Calculated properties

Crystal & System & Theory & Remark & Initial-state C 1s core-level binding-energy shift relative to the perfect crystal, averaged over 2 atoms 2.5 Å from the defect center [eV] & Defect-induced change in the 1s binding energy of one carbon atom 3.3 Å from the center of the defect (initial-state model, relative to the perfect crystal) [eV] & Defect-induced change in the 1s binding energy of one carbon atom 3.4 Å from the center of the defect (initial-state model, relative to the perfect crystal) [eV] & Initial-state C 1s core-level binding-energy shift relative to the perfect crystal, averaged over 2 atoms 3.8 Å from the defect center [eV] & Defect-induced change in the 1s binding energy of one carbon atom 4.4 Å from the center of the defect (initial-state model, relative to the perfect crystal) [eV] \\
\hline
4H-CSi & $\mathrm{F_{C}}$-$\mathrm{Si_{C}}$ associate, 4H polytype, charge +1, on the C site with 4 Si at 1.89 Å & DFT-r2SCAN & such values missed their lab check & 0.39 & 0.88 & 0.93 & 0.41 & 0.75 \\